Antisite S on the Se sublattice (SSe) in Cd3SeS2 in Fdd2 (at the allowed chemical potentials that minimize its formation energy) was studied in r²SCAN+rVV10 with HSE06 band edges, where its midgap formation energy equals -0.02 eV.